r2SCAN+U run on W7O18(PO4)2 (P321) finished: ε_s = 25.6